Simulation summary

We ran r2SCAN-L on Ru4GeSi [P4/mmm] (same cell size and shape as Pt4GeSi) and found that its N(E) within ~0.2 eV of E_F is 1.516 states/eV per atom.
When Au3Cu5 [Cmmm] (-2.4% (001) biaxial strain) is calculated with HISS+SOC, the N(E) within ~0.2 eV of E_F is 0.261 states/eV per atom, the energy difference ΔE with respect to the unstrained lattice is 7.490 meV/atom and the mean in-plane stress (negative in compression) is -3.364 GPa.